{"formula": "CoGaPtTi", "sg": "R3m", "case": "V(Co) (q = 0) center, 32-atom cell", "xc": "DFT (r2SCAN)", "remark": "doubtful: the average over energy may be far from the value at the Fermi level itself, and can even change the other way", "DOS near E_F (about ±0.4 eV) [states/eV per atom]": 0.304}
{"formula": "Co", "sg": "Fm-3m", "case": "Cd substituting for Co, 1 in 27", "xc": "DFT-PBEsol", "DOS near E_F (about ±0.4 eV) [states/eV per atom]": 1.058, "spin polarization near the Fermi level [%]": -61.90, "net spin magnetisation per cell [μB]": 41.88, "largest local spin magnetic moment μ_spin [μB]": 1.714}
{"formula": "Zr4CoNi", "sg": "I422", "case": "neutral Ni vacancy, 24-atom cell", "xc": "DFT-PBEsol", "DOS near E_F (about ±0.4 eV) [states/eV per atom]": 1.237}
{"formula": "AgCo₈Ni", "sg": "P3m1", "xc": "PBEsol+SOC", "DOS near E_F (about ±0.4 eV) [states/eV per atom]": 0.935, "largest local spin magnetic moment μ_spin [μB]": 1.671, "maximum on-site orbital magnetic moment (absolute value) [μB]": 0.083}
{"formula": "ordered Hf₀.₃₇₅Zr₀.₅Ti₀.₁₂₅N", "sg": "Cm", "case": "Nᵢ (q = 0) center, 48-atom cell", "xc": "DFT (LDA)", "DOS near E_F (about ±0.4 eV) [states/eV per atom]": 0.315}
{"formula": "paramontroseite vanadium dioxide", "xc": "DFT (LDA)", "DOS near E_F (about ±0.4 eV) [states/eV per atom]": 0.535, "spin polarization near the Fermi level [%]": 84.22, "largest local spin magnetic moment μ_spin [μB]": 1.119}
{"formula": "Co2GeO4", "sg": "Fd-3m", "case": "neutral Co-on-Ge antisite, 28-atom cell", "xc": "DFT (r2SCAN)", "remark": "doubtful: the run may have ended in a false, metastable or unconverged electronic or spin state", "DOS near E_F (about ±0.4 eV) [states/eV per atom]": 0.450, "spin polarization near the Fermi level [%]": -97.27}
{"formula": "Sc3Ni2In4", "sg": "P-6", "case": "neutral Ni-on-In antisite (11-fold site), 27-atom cell", "xc": "DFT (r2SCAN)", "DOS near E_F (about ±0.4 eV) [states/eV per atom]": 0.470}
{"formula": "C₂CuNZr₄", "sg": "R3̄m", "case": "V(Zr) (q = 0) center (3-fold site), 32-atom cell", "xc": "hybrid DFT (HSE06)", "DOS near E_F (about ±0.4 eV) [states/eV per atom]": 0.379}
{"formula": "As₄Co₂Pd₂Ti₃", "sg": "Pm", "case": "V(As) (q = 0) center (next to 3 Co, 1 Pd and 4 Ti), 33-atom cell", "xc": "DFT (r2SCAN)", "DOS near E_F (about ±0.4 eV) [states/eV per atom]": 0.532, "spin polarization near the Fermi level [%]": -25.81, "net spin magnetisation per cell [μB]": 4.933, "largest local spin magnetic moment μ_spin [μB]": 1.540}
{"formula": "Nb₅Ru", "sg": "P4/mmm", "xc": "vdW-DF3-opt2", "DOS near E_F (about ±0.4 eV) [states/eV per atom]": 0.835}
{"formula": "Al₃C", "sg": "R3̄m", "xc": "hybrid DFT (HSE06)", "DOS near E_F (about ±0.4 eV) [states/eV per atom]": 0.213}
{"formula": "Al₃SiSr", "sg": "I4mm", "xc": "hybrid DFT (HSE06)", "DOS near E_F (about ±0.4 eV) [states/eV per atom]": 0.329}
{"formula": "Co₂Y₆Zn", "sg": "Immm", "case": "Ta(Y) center (13-fold site), 1 in 24", "xc": "optB88-vdW", "DOS near E_F (about ±0.4 eV) [states/eV per atom]": 1.000}
{"formula": "Hf3Co8Cu", "sg": "R3m", "xc": "DFT (r2SCAN)", "DOS near E_F (about ±0.4 eV) [states/eV per atom]": 0.851, "spin polarization near the Fermi level [%]": -48.14, "largest local spin magnetic moment μ_spin [μB]": 1.670}
{"formula": "Ni₈PdPt₆", "sg": "C2/m", "case": "Ni(Pt) (q = 0) center (site 1 of 2), 30-atom cell", "xc": "HISS", "remark": "doubtful: the cells may be in different spin or electronic states, so their differences needn't come from the stated change", "DOS near E_F (about ±0.4 eV) [states/eV per atom]": 0.280, "spin polarization near the Fermi level [%]": -22.33, "net spin magnetisation per cell [μB]": 22.68, "largest local spin magnetic moment μ_spin [μB]": 1.455}